C1 Hf2 O1 [No. 166], point defect O_i×, calculated in a cell of 28 atoms by PBEsol → mean density of states in a window of roughly ±0.4 eV centred on EF 0.228 states/eV per atom